Crystal  System  Method  Remark  Thermodynamic threshold (T = 0 K) [eV]
AsH2AsH + H⁻ channel of DEA to gaseous As2H4  parent molecule: diarsane  B2GP-PLYP-D3(BJ)//ωB97X-D3(BJ)  not checked against measurements  2.45
gas-phase electron-impact dissociative ionization LaO(OH) + e⁻ → OH⁺ + LaO + 2e⁻  -  CCSD(T)//ωB97X-D3(BJ)  not checked against measurements  17.57